{"formula": "fluorinated monoclinic ZrO2(-111), with 18.0 F per nm²", "case": "reaction Zr* + 4 F* + CH3SH(g) → Zr vacancy + ZrF3(SCH3)(g) + HF(g) at a top Zr atom (originally bonded to 6 F; already out on the surface, 6.4 Å from its lattice site), in a rebuilt form of the surface, 1.33 nm² cell", "xc": "HSE06-D3(BJ)//r2SCAN+rVV10", "remark": "r2SCAN+rVV10 missed its lab check on which materials etch; the surface has many rebuilt forms, and lower ones may exist; the surface is metastable, as it has a lower form", "overall reaction energy, normalised to the number of atoms removed [eV]": 3.34}
{"formula": "α-AlF₃(011̄2) + 1 AlF₃", "case": "reaction Al* + 3 F* + H2O(g) → AlF2(OH)(g) + HF(g) at the added Al atom (originally bonded to 5 F), 1.92 nm² cell", "xc": "rev-vdW-DF2//r2SCAN+rVV10", "remark": "r2SCAN+rVV10 missed its lab check on which materials etch", "overall reaction energy, normalised to the number of atoms removed [eV]": 3.29}